Simulation summary

IrPtP (No. 216) by r2SCAN meta-GGA => magnetic moment per atom 0.0 Bohr magnetons per atom
CsBi₂ClF₆ (No. 58) by r2SCAN+rVV10 => formation enthalpy -2.6 eV/atom
KP₄O₆Cl (No. 191) by HSE06 hybrid DFT => calculated bandgap energy 4.5 eV
Hg₄BClF₃ (No. 1) by r2SCAN+rVV10 => mean atomic volume 21 Å3/atom